Simulation summary

- ordered GaP₀.₅Sb₀.₅ [R3m], -2% equibiaxial strain in (0001): DFT-PBEsol electronic DOS in a window of about ±0.2 eV centered on the Fermi energy 0.049 states/eV per atom, strain energy per atom 9.181 meV per atom, avg. in-plane stress (+ = tension) -3.013 GPa
- B1 yttrium monotelluride: DFT-r2SCAN electronic DOS in a window of about ±0.2 eV centered on the Fermi energy 0.557 states/eV per atom, average v_F 8.235 10⁵ m/s
- MoRuSi [F4̄3m]: DFT-PBEsol (remark: doubtful) electronic DOS in a window of about ±0.2 eV centered on the Fermi energy 0.130 states/eV per atom
- CoNi₃Ge₂Si₂ [Pm], +1% equibiaxial strain in (001): rev-vdW-DF2 electronic DOS in a window of about ±0.2 eV centered on the Fermi energy 0.285 states/eV per atom
- SnZnO₂ [R3̄m], under 12 GPa pressure: AM05+U electronic DOS in a window of about ±0.2 eV centered on the Fermi energy 0.124 states/eV per atom
- Si₅CGe₄ [R3m], +3% [11̄00] uniaxial strain: DFT-PBEsol electronic DOS in a window of about ±0.2 eV centered on the Fermi energy 0.078 states/eV per atom, strain energy per atom 6.083 meV per atom, tension-positive uniaxial stress 3.314 GPa
- RuIr [P4/mmm]: DFT-PBE electronic DOS in a window of about ±0.2 eV centered on the Fermi energy 0.939 states/eV per atom, average v_F 6.665 10⁵ m/s
- CdPbSe₂ [P6̄m2]: DFT (LDA) electronic DOS in a window of about ±0.2 eV centered on the Fermi energy 0.274 states/eV per atom
- Zr₂Nb₃C₂N₃ [R3m], +2% equibiaxial strain in (112̄0): DFT-r2SCAN electronic DOS in a window of about ±0.2 eV centered on the Fermi energy 0.349 states/eV per atom, strain energy per atom 15.44 meV per atom, avg. in-plane stress (+ = tension) 10.62 GPa
- MnRuCo₂Pb₂ [P3̄m1], +0.75% [11̄00] uniaxial strain: DFT-PBE electronic DOS in a window of about ±0.2 eV centered on the Fermi energy 0.588 states/eV per atom, spin polarization near E_F 14.28 %, largest atomic spin magnetic moment 3.482 Bohr magnetons, strain energy per atom 0.326 meV per atom, tension-positive uniaxial stress 0.896 GPa
- Pt2GeSi [Pmc21], -2% biaxial strain in the (001) plane: DFT-PBEsol (remark: doubtful: the k-mesh, or the interpolation on it, may be too coarse) electronic DOS in a window of about ±0.2 eV centered on the Fermi energy 0.249 states/eV per atom
- CuPb₂Sn₂ [Ccc2], constrained to the AuPb₂Sn₂ lattice: LAK electronic DOS in a window of about ±0.2 eV centered on the Fermi energy 0.523 states/eV per atom